Calculations on the (110) surface of MnP-type PdGe [Pnma] (7.6 Å film) with DFT-PBEsol (remark: doubtful) yield a density of states N(E) averaged over approximately EF ± 0.2 eV of 0.439 states/eV per atom.

With DFT-r2SCAN, we obtain for magnesium replacing indium in HfAu₂In [No. 225] (1 in 8) a cell length a of 6.724 Å, an average distance from the impurity site to the 8 nearest atoms of 2.795 Å and a lattice volume change on a per-atom basis of -0.514 %.

With rev-vdW-DF2, we obtain for SiGeSb2Se6 [R3] a formation energy from the elements of -0.29 eV atom⁻¹.

Calculations on a (010)-oriented surface of SrZrSe₃ [No. 62] (7.9 Å film) with DFT-PBEsol yield a surface energy per unit area of 0.60 J/m2.

Calculations on a (112̄0)-oriented surface of WB₂ [No. 166] (9.0 Å film) with DFT-HSE06 yield a workfunction of 5.02 eV.

With PBEsol+D3, we obtain for a neutral gallium vacancy defect (site 3 of 3) in In₃Ga₃SeTe₅ [No. 8] (36-atom cell, from the pure elements) (remark: doubtful: it includes the strain energy of another functional's geometry) a ΔEf of 2.04 eV.

With DFT-HSE06, we obtain for neutral hydrogen in an interstitial position in BeCd₃S₂Te₂ [No. 160] (32-atom cell, from the pure elements) (remark: doubtful: it includes the strain energy of another functional's geometry) a ΔEf of 2.26 eV.

Calculations on a neutral As-on-In antisite (site 6 of 6) in In6NAs5 [P3m1] (36-atom cell, from the pure elements) with DFT (LDA) (remark: doubtful: it includes the strain energy of another functional's geometry) yield a ΔEf of 1.42 eV.

Calculations on a neutral ruthenium vacancy defect in MgSc₂Ru₄Al [No. 123] (32-atom cell) with r²SCAN+SOC yield a density of states N(E) averaged over approximately EF ± 0.4 eV of 0.929 states/eV per atom.

Calculations on a (10-10) film of FeGa2Al6 (about 12 Å thick (on the ordered crystal's own axes), with Tl for the outermost Al) with SOGGA yield a workfunction of 4.09 eV.

With DFT-PBEsol, we obtain for the neutral strontium self-interstitial in SrMg₂Sn₂ [No. 129] (30-atom cell) a density of states N(E) averaged over approximately EF ± 0.4 eV of 0.234 states/eV per atom.

With MACE-MPA-0 (machine-learned potential), we obtain for Ag2CdSiS4 [Pmn21] a formation energy from the elements of -0.47 eV atom⁻¹.